First-principles data

* rutile SnO2 (space group P42/mnm), Sc on Sn's site, charge +1, spin 1, about C2v symmetry, nucleus: Sn with 6 O at 2.00 to 2.18 Å, 2.18 Å from the atom with the most spin, mean of 2 alike: PBEsol on HSE06 geometries (remark: not a gapped ground state in this method; the isotropic part lacks core polarization) ¹¹⁹Sn isotropic hyperfine parameter 78.9 MHz, anisotropic part (A∥ − a)/2 of the ¹¹⁹Sn hyperfine interaction 1.68 MHz